- O-decorated (21-31) twin boundary in hcp Ru, most stable interstitial site, one solute atom per 0.93 nm²: r²SCAN (remark: this method missed its lab check) solute segregation energy, referenced to an interstitial site in bulk Ru (negative values favour segregation) -2.07 eV
- N at the coincidence interface of Ru(0001) with β-Si3N4(0001), one solute atom per 1.58 nm², matched at 25:3 surface cells, rotated by 30°, Si3N4 strained by 2.6% and 2.6%: r²SCAN (remark: not checked against measurements; an idealized interface, with no sites tried inside the Si3N4) segregation energy at the most stable site, relative to an interstitial site in bulk Ru (negative = favorable segregation) -2.43 eV